CdSn4Se5 in I4/mmm, (100) surface, 8.4 Å film by SCAN+rVV10 (remark: doubtful: it includes the strain energy of another functional's geometry) -> specific surface energy 0.28 J m⁻²
ScNi₄As₂ in #136, (0 0 1)-oriented surface, t_film = 3.7 Å by DFT-PBEsol -> specific surface energy 1.71 J m⁻²
NaSnF₂Cl in #11, (0 0 1)-oriented surface, t_film = 7.7 Å by DFT-PBEsol -> specific surface energy 0.14 J m⁻²
TiNb₂Mn₃ in #123, (1 1 0)-oriented surface, t_film = 8.5 Å by DFT-PBEsol -> specific surface energy 2.88 J m⁻²